DFT results

HSE06 run on an As vacancy near the interface of Al2O3 on cation-terminated In0.5Ga0.5As(001), 1.9 Å into the In0.5Ga0.5As from interface 2, the lower cation-terminated (001) face of In0.5Ga0.5As against Al2O3, at a site bonded to 2 Ga + 2 In (remark: one site in one model) finished: total spin magnetic moment (q = 0) = 1 μB, shortest Ga-In distance across the vacancy in charge state 0 = 2.72 Å, largest local magnetic moment by Hirshfeld analysis, on In, charge state 0 = 0.37 μB
r²SCAN+rVV10 run on antipolar Pbca HfO2 (010) slab in vacuum (6 cation layers), indexed using lattice parameters 10.0, 5.2 and 5.0 Å, applied biaxial strain of +1.5%, nothing adsorbed (remark: not checked against measurements) finished: magnitude of the cation off-centring relative to the anions, parallel to the surface, at the centre of the film = 0.053 Å, absolute value of the out-of-plane polar displacement u_OOP (cations relative to anions, slab centre) = 0.000 Å
harmonic transition-state theory on r²SCAN+rVV10//rev-vdW-DF2 run on surface reaction Mo(NH)(CO)3(ads) → MoN(CO)3(ads) + H(ads) on the Mo/N-terminated (001) plane of β-Mo2N (remark: the same calculation in rev-vdW-DF2 missed its lab check on barriers) finished: log10 kf(200 °C) in s⁻¹ = -0.9, log10 kf(300 °C) in s⁻¹ = 1.7, log10 kf(400 °C) in s⁻¹ = 3.4, log10 of the backward rate constant in site⁻¹ s⁻¹ at 300 °C and unit coverages = 3.0
scalar-relativistic Hartree-Fock run on isolated neutral Ar–Br atom pair, lowest potential curve found, separated-atom asymptote set to zero (remark: not checked against measurements) finished: interaction energy ΔE_int at 3 Å = 0.183 eV
r²SCAN run on Al atom adsorbed on Al-terminated D022-Al3Nb(110), lowest-energy termination, no surface reconstruction (remark: this method missed its lab check on pure metals' adatoms) finished: migration energy barrier in the [-110] direction = 0.91 eV, total activation energy of diffusion (E_form + E_mig) in the [-110] direction, stoichiometric crystal at 300 °C = 1.55 eV, migration barrier perpendicular to [-110] = 1.07 eV, activation energy for diffusion perpendicular to [-110] (formation + migration), stoichiometric crystal at 300 °C = 1.70 eV
r²SCAN with semicore states run on low-density amorphous InGaZnO4 (4.75 g/cm³), In atom (bonded to 5 O at 2.05 to 2.60 Å), no defects, quench #7 (remark: such values missed their lab check, which had only other elements; a learned potential made the glass) finished: ¹¹⁵In NMR quadrupolar coupling parameter C_Q = -155 MHz
PBEsol on rescaled r²SCAN geometries run on CoSi [#198], free-standing (110) slab, 0.62 nm thick,, 12-atomic-layer slab, Si-terminated on both sides, each cut 0.58 Å above the next Co/Si layer (remark: this method missed its lab check on elements' work functions) finished: work function Φ = 5.06 eV
HSE06 run on ZnO, phosphorus incorporated on the oxygen sublattice, charge 0, spin 1/2, about C1 symmetry, nucleus: O with 4 Zn at 1.97 to 1.99 Å, 3.29 Å from the atom with the most spin finished: isotropic part of the ¹⁷O hyperfine tensor = -14.9 MHz, anisotropic ¹⁷O hyperfine coupling constant b (A∥ = a + 2b) = -6.34 MHz, CQ(¹⁷O) = -0.56 MHz, EFG asymmetry parameter η = 0.52, spin-up minus spin-down electron count in the atom's Voronoi cell = 0.037 electrons, spin-up minus spin-down s occupation in the atom's PAW sphere = 0.002 electrons
ωB97M-V//ωB97X-D3(BJ) run on gas-phase dissociative ionization e⁻ + GeMe(OH) → GeMe + OH⁺ + 2 e⁻ (remark: not checked against measurements) finished: 0 K thermochemical limit for the reaction = 17.35 eV
transition-state theory on ωB97M-V//r²SCAN+rVV10 with a CCSD(T) cluster correction run on Ge(100)-(2×1)-H with singly H-terminated dimer atoms, reaction Ge-H* + InMe3 → Ge-InMe2* + CH4 (ligand exchange on a hydrogen-ended surface), slab model with a 1.28 nm² lateral cell (remark: not checked against measurements) finished: log10(k/s⁻¹) from the adsorbed state at 300 °C = 2.9, log10(k/s⁻¹) from the adsorbed state at 400 °C = 4.3
PBEsol run on Ru(0001) with a 1 ML pseudomorphic Cu cap (remark: the added element's arrangement is assumed) finished: E_vac − EF = 4.70 eV
ωB97M-V/SMD//B3LYP-D4 run on the aqueous cleavage of the Si-C bond of Si(OH)3-CH2SiH3 (a cluster model of SiC or SiCO) by two HF, 3 further explicit waters, etchant at 1 mol/L, its parts already together, associative path (remark: this method missed its lab check) finished: maximum Gibbs energy rise from the reactants or any minimum to a later transition state at 25 °C = 164.6 kJ/mol, log10 of the per-bond transition state theory rate in s⁻¹ at 25 °C with 1 M preformed etchant complex = -16.0
r²SCAN run on amorphous Sn-Zn oxide (Sn:Zn = 1:1) (remark: a learned potential made the glass; not checked against measurements) finished: fraction of oxygen atoms in 2-fold coordination = 1 %, fraction of oxygen atoms in 3-fold coordination = 61 %, fraction of oxygen atoms in 4-fold coordination = 37 %, fraction of oxygen atoms in 5-fold coordination = 1 %
r²SCAN-D4//ωB97X-D3(BJ) run on the gas-phase dissociative electron attachment e⁻ + Mo(CO)2(PH3) → Mo(CO)2⁻ + PH3 (remark: not checked against measurements) finished: 0 K thermochemical limit for the reaction = 0.54 eV
r²SCAN+rVV10 run on β-Si3N4(0001) with 6.0 NH2 and 6.0 NH per nm², band of the Si-N stretch of NH2 bonded to Si (mixed with the motion of the slab's own bonds; 3 modes per cell) at the reacting site before the step N-H* + Hf(NMe2)4 → N-Hf(NMe2)3* + HNMe2, 1.5 nm² cell (remark: such values missed their lab check in r2SCAN+rVV10) finished: intensity-weighted band center in the harmonic approximation = 832 cm^-1, vibrational wavenumber in the harmonic approximation with hydrogen exchanged for deuterium = 789 cm^-1
HSE06 ΔSCF on r²SCAN geometries run on amorphous In-Ga oxide (In:Ga = 3:1), O atom (neighbours In at 2.12 Å (which has 5 O), In at 2.15 Å (5 O), In at 2.20 Å (5 O), In at 2.27 Å (6 O)), defect-free, quenched sample 4 (remark: not checked against measurements; a learned potential made the glass) finished: O 1s core-level binding energy shift relative to the O average in the defect-free film = 0.32 eV
r²SCAN run on amorphous In2O3, O atom (bonded to 4 In; 3.09 Å from the defect) at an O vacancy (charge +2; the missing O was bonded to 4 In; nearest metals In at 2.2 Å, In at 2.4 Å, In at 2.4 Å, In at 2.7 Å and In at 4.0 Å) (remark: such values missed their lab check; a learned potential made the glass) finished: ¹⁷O quadrupolar coupling constant C_Q = -1.67 MHz, EFG asymmetry parameter η = 0.86
RPBE on r²SCAN+rVV10 geometries run on one potassium atom on free-standing graphene with a single carbon vacancy whose 3 rim atoms are replaced by nitrogen (remark: not checked against measurements; assumes that the spin changes freely) finished: energy barrier for passing through the monolayer from the landing site = 7.89 eV
RPBE on rescaled r²SCAN geometries run on MoSi2 [#139], unsupported Ø 1.26 nm nanowire with [100] axial orientation, made, longitudinal transport at 300 K, one 30-atom Mo10Si20 unit per period (remark: not checked against measurements) finished: conductance in the ballistic limit = 5.39 G₀, ballistic conductance per unit area = 0.328 ×10¹⁵ S/m², (G_bal/A)/(G_bal/A)_bulk = 2.94, ratio of electrical conductivity to that of the bulk for a common constant relaxation time = 1.59
PBE0-D3(BJ) run on gas-phase reaction MoCl(NMe2)4 → Mo(NMe2)4 + Cl finished: Mo-Cl bond length to the leaving ligand in the reactant = 2.481 Å, total Mayer-Wiberg bond order to the leaving ligand = 0.49, k_rel (relaxed force constant) of the bond undergoing dissociation = 98 N/m, Q_Bader(L), L = leaving ligand, reactant geometry = -0.69 e, bond snapping energy (electronic, unrelaxed fragments) = 410 kJ/mol
r²SCAN+rVV10 run on H/Si(100)-(2×1) (1 ML, one H per dimer atom), surface Si atom (bonded to 3 Si, and to Ru of the adsorbate; level with the adsorbate-free surface's top heavy atom) beside the adsorbed product of the step Si-H* + Ru(EtCp)(dmpd) → Si-Ru(EtCp)* + Hdmpd (dmpd = 2,4-dimethylpentadienyl), 0.85 nm⁻² coverage (remark: the product may have lower forms) finished: smallest bonded Si–Si distance = 2.33 Å, largest bonded Si–Si distance = 2.35 Å, surface–adsorbate Si–Ru bond length = 2.41 Å
r²SCAN+rVV10 with PBEsol's Born charges and ε∞ run on perovskite SrHfO3 with 1 Y substituting for Hf and 1 H interstitial per 8 formula units, most stable configuration found, fully relaxed, P1 symmetry, pseudocubic a ≤ b ≤ c, clamped single-domain values at 0 K (remark: not checked against measurements) finished: differential permittivity along c averaged over fields from −1 to +1 MV/cm = 31.0, polarization change ΔP from 0 to 1 MV/cm along the stiffer of the ±c directions = 2.58 μC cm⁻², electrostatic energy density stored under a c-axis field of 1 MV/cm in the stiffer sense = 1.28 J/cm³, P(1 MV/cm) − P(0) along c in the softer sense = 2.74 μC cm⁻², energy storage density at 1 MV/cm in the softer direction along the c axis = 1.39 J/cm³
ωB97M-V//ωB97X-D3(BJ) run on gaseous Mn(O2CH)2, name: bis(formato)manganese (remark: a ground state's spin is unsure) finished: Mn 4s character of the excess-electron orbital in the relaxed anion = 60 %, O 2p character of the excess-electron orbital in the relaxed anion = 9 %, portion of the geometry-optimised anion's extra-electron orbital falling outside the shells occupied in the free atoms = 27 %, RMS radius of the excess-electron orbital in the relaxed anion = 2.1 Å
HSE06 on r²SCAN+rVV10 geometries run on Ti-substituted HfO2 with the tetragonal P42/nmc structure and an Ti cation fraction of 6.25%, σ = 0, single SQS configuration, Hf30Ti2O64 (remark: not checked against measurements) finished: calculated energy gap (counting any defect levels) = 5.18 eV